formula	case	theory	remark	stable defect charge state q from VBM to CBM of Si [e]
triply Si-backbonded Si dangling-bond defect with additional Cl close to where HfSiO$_4$ meets the (001) face of silicon	0.7 Å below the upper HfSiO$_4$/Si(001) interface (interface 1), in the Si	HSE	one site in one model; shallow levels aren't counted; a lower structure may be missing	0.00
H_i near the SiO$_2$/Si(001) interface, biaxially compressed by 1.5%	within amorphous SiO$_2$, 1.4 Å off interface 1, attached to 1 Si in charge state q = +1, to 1 O in charge state q = -1	HISS	one site in one model; shallow levels aren't counted	1